## Σ21 (541)[-111] symmetric tilt grain boundary in bcc W
r2SCAN results
radius of the largest interstitial hole, to the nearest nucleus: 2.04 Å

## Σ51 (551)[1-10] symmetric tilt grain boundary in bcc Mo
r2SCAN results
radius of the largest interstitial hole, to the nearest nucleus: 2.09 Å

## [1-100] symmetric tilt grain boundary with (11-21) boundary plane in hcp Ru
r2SCAN results
radius of the largest interstitial hole, to the nearest nucleus: 1.89 Å

## asymmetric Σ3 (110)/(114) [1-10] tilt boundary in diamond-cubic carbon
r2SCAN results
remark: may depend on the cell's size
radius of the largest interstitial hole, to the nearest nucleus: 1.89 Å

## asymmetric 40.5° grain boundary (5 -14 3)/(-5 -13 6) (Σ23) in CsCl-type RhAl
r2SCAN results
radius of the largest interstitial hole, to the nearest nucleus: 2.18 Å

## Ru-rich 1/2[1 -1 1](1 1 1) APB in CsCl-type RuAl
r2SCAN results
radius of the largest interstitial hole, to the nearest nucleus: 1.72 Å

## Σ35 (513)[11-2] symmetric tilt grain boundary in fcc Al
r2SCAN results
radius of the largest interstitial hole, to the nearest nucleus: 2.17 Å

## the Σ31 (651)[-111] symmetric tilt grain boundary in fcc Cu
r2SCAN results
radius of the largest interstitial hole, to the nearest nucleus: 2.00 Å

## Al-rich 1/2[1 -1 1](1 0 0) APB in CsCl-type IrAl
r2SCAN results
radius of the largest interstitial hole, to the nearest nucleus: 1.71 Å

## asymmetric 48.2° grain boundary (5 -7 1)/(-1 -1 1) (Σ15) in fluorite CoSi2
r2SCAN results
radius of the largest interstitial hole, to the nearest nucleus: 2.33 Å

## the Σ83 (119)[1-10] symmetric tilt grain boundary in rock-salt TiC
r2SCAN results
remark: a lower structure may exist
radius of the largest interstitial hole, to the nearest nucleus: 2.43 Å

## fault with a displacement of approximately [0.62 -0.62 0.62] that started as the 1/2[1 -1 1] antiphase boundary on the (1 2 1) plane of CsCl-type OsAl
r2SCAN results
remark: it slid to another displacement vector as it relaxed
radius of the largest interstitial hole, to the nearest nucleus: 1.81 Å